Formula  Space group  Case  Theory  Remark  Result
YPd4Al3  R-3m  Ga substituting for Al (7-fold site), 1 in 12  PBEsol  -  D(E) averaged from about 0.4 eV below to about 0.4 eV above E_F 0.418 states/eV per atom
(110)-oriented Sc4ZrCu5 surface  P4/mmm, no. 123  9.0 Å thick  PBEsol  -  D(E) averaged from about 0.2 eV below to about 0.2 eV above E_F 1.019 states/eV per atom
(110)-oriented NiCuAl surface  I4mm, no. 107  8.2 Å thick  LDA  -  E_vac − E_F 4.95 eV
ramsdellite TiO2  -  Cr_{Ti} defect, 1/8 substitution  r2SCAN  -  net spin magnetic moment per cell 2 Bohr magnetons; maximum spin magnetic moment on a single atom 1.744 Bohr magnetons
Y2Co3Ge  R-3m, no. 166  -  PBEsol+DMFT  -  max. long-lived d moment (PM state) 0.249 Bohr magnetons; maximum instantaneous local moment of a d shell 1.447 Bohr magnetons
HfMoN2  P-6m2, no. 187  W_{Hf} defect, with 12.5% tungsten  HSE06  -  D(E) averaged from about 0.4 eV below to about 0.4 eV above E_F 0.288 states/eV per atom
Ba3Pd3Cu  C2/m, no. 12  -  PBEsol  -  θ_D^el 161.9 K
WMoS2Se2  -  Br substituting for Se (next to 2 Mo and 1 W) in a sheet, 1 in 12  LDA  doubtful  E_vac − E_F 4.73 eV
HfZrS6  -  sheet  rev-vdW-DF2  doubtful  electron affinity (EA) 4.93 eV
WAs2  C2/m, no. 12  Au_{W} defect, 1/12 substitution  PET-OMat-S (machine-learned potential)  -  ΔE_sub 1.63 eV
CrRu  Pm-3m, no. 221  -  LDA  -  D(E) averaged from about 0.4 eV below to about 0.4 eV above E_F 1.672 states/eV per atom; spin polarization near E_F 36.52 %; maximum spin magnetic moment on a single atom 1.390 Bohr magnetons
AlTaO4  P2/c, no. 13  -  HSE06  -  theoretical bandgap energy 5.21 eV